DFT results

Crystal & Space group & Case & Functional & max. power factor/τ (T = 300 K) [×10¹⁰ W/(m K² s)] & max. power factor/τ (T = 600 K) [×10¹⁰ W/(m K² s)] & max. power factor/τ (T = 900 K) [×10¹⁰ W/(m K² s)] \\
\hline
Sr$_8$PtSi$_2$O$_{14}$ & C2 & free carriers (electrons) & r2SCAN with spin–orbit coupling & 9.9 & 10 & 9.0 \\